trigonal Ca3Mg2Cu2As4 (space group P-3m1, #164) by r2SCAN meta-GGA -> incompressibility 63 GPa
rhombohedral Mg2SeS (space group R-3m, #166) by r²SCAN+rVV10 -> volumetric mass density 3.51 g cm⁻³, atomisation energy per atom 3.93 eV atom⁻¹
(110) cubic SrZn12 surface (space group Fm-3c, #226) by r2SCAN meta-GGA -> vacuum work function 3.7 eV
TiP2O7 (space group P63/m), (10-10) surface by r2SCAN meta-GGA (remark: the crystal distorts in a learned potential) -> ionization potential (semilocal DFT) 10.91 eV, electron affinity at the semilocal level 7.39 eV